DFT results

We ran HISS on O vacancy with added N near the amorphous Al2O3/amorphous InGaZnO4 interface (2.0 Å into the a-Al2O3 from interface 2) (remark: one site in one model; shallow levels aren't counted; the passivant doesn't stay bonded at the defect; includes a wider rearrangement of the stack; a more oxidized form may be more stable; a charge that is stable in HSE06 wasn't tried in r2SCAN; its depth differs with its charge) and found that its stable charge with the Fermi level at the VBM of amorphous InGaZnO4 is 5 e.
When an O vacancy with added N near the interface of amorphous SiO2 on amorphous InGaZnO4 (5.6 Å into the amorphous SiO2 from interface 1) is calculated with r2SCAN (remark: one site in one model; shallow levels aren't counted; a charge that is stable in HSE06 wasn't tried in r2SCAN), the stable charge with the Fermi level at the VBM of amorphous InGaZnO4 is 2 e and the stable charge with the Fermi level at the CBM of amorphous InGaZnO4 is 0.00 e.
When Cu on Ga's site near the interface of amorphous HfO2 on amorphous InGaZnO4 (3.1 Å into the amorphous InGaZnO4 from interface 1) is calculated with TASK (remark: one site in one model; shallow levels aren't counted), the stable charge with the Fermi level at the VBM of amorphous InGaZnO4 is 0.00 e and the stable charge with the Fermi level at the CBM of amorphous InGaZnO4 is -1 e.